{"compound": "Sn4Zn4Te3Se5", "space_group": "Cm", "method": "BEEF-vdW", "remark": "doubtful: it includes the strain energy of another functional's geometry", "energy relative to the Cmm2 order with 58% unlike pairs [meV/atom]": -5.391}